orthorhombic Pt2NiAg2Cu7 in Pmm2, orthorhombic, +2% isotropic strain within the (001) plane / EAM (force field) / mean atomic volume: 13.1 A^3/atom
trigonal Al4TeSeS2 in P3m1, trigonal / PET-MAD-S 1.6+D3(BJ) (machine-learned potential) / bulk modulus: 30 GPa
cubic Si5Ge3 in P-43m, cubic, +2.4% isotropic strain within the (111) plane / PBE0@PBE / calculated smallest direct gap: 1.508 eV
monoclinic WMo3N4 in P2/m, monoclinic, uniaxial [010] strain of +2% / DFT (PBE) / largest W–ligand distance in the first coordination shell: 2.178 Å / average Poisson strain: -0.472 %